When Mn$_2$ZnN (No. 160) is calculated with r2SCAN, the quadrupole coupling size (N) is 0.423 MHz and the highest NQR line (N) is 0.420 MHz.
When Sr$_6$Ga$_5$N (No. 167) is calculated with r2SCAN, the quadrupole coupling size (N) is 0.278 MHz and the highest NQR line (N) is 0.209 MHz.
When CaRuAl11 (C2/m) is calculated with r2SCAN, the quadrupole coupling size (Ru) is 10.1 MHz and the highest NQR line (Ru) is 2.73 MHz.
We ran r²SCAN+rVV10 on CaEu$_2$AsCl$_3$ (No. 123) and found that its quadrupole coupling size (Eu) is 441 MHz, its highest NQR line (Eu) is 132 MHz, its field gradient Vzz (As) is 3.35 ×10²¹ V/m², its field gradient's asymmetry (As) is 0.00, its quadrupole coupling size (As) is 25.2 MHz and its highest NQR line (As) is 12.6 MHz.
When ScCu2Si (Cmcm) is calculated with r2SCAN, the quadrupole coupling size (Cu) is 11.3 MHz, the highest NQR line (Cu) is 6.53 MHz, the field gradient Vzz (Si) is 2.64 ×10²¹ V/m² and the field gradient's asymmetry (Si) is 0.41.
When BaSrCuGe3 (Fmmm) is calculated with r2SCAN, the quadrupole coupling size (Sr) is 8.21 MHz, the highest NQR line (Sr) is 1.35 MHz, the field gradient Vzz (Cu) is 4.87 ×10²¹ V/m², the field gradient's asymmetry (Cu) is 0.02, the quadrupole coupling size (Cu) is 25.9 MHz and the highest NQR line (Cu) is 13.0 MHz.
When CuMoSbO$_6$ (No. 102) is calculated with r²SCAN+U, the quadrupole coupling size (Mo) is 2.85 MHz, the highest NQR line (Mo) is 0.849 MHz, the field gradient Vzz (Sb) is -10.5 ×10²¹ V/m², the field gradient's asymmetry (Sb) is 0.61, the quadrupole coupling size (Sb) is 138 MHz and the highest NQR line (Sb) is 38.8 MHz.
We ran r2SCAN on TaV$_2$Ga$_2$ (No. 12) and found that its quadrupole coupling size (V) is 1.83 MHz, its highest NQR line (V) is 0.384 MHz, its field gradient Vzz (Ga) is -7.36 ×10²¹ V/m², its field gradient's asymmetry (Ga) is 0.72, its quadrupole coupling size (Ga) is 30.4 MHz and its highest NQR line (Ga) is 16.5 MHz.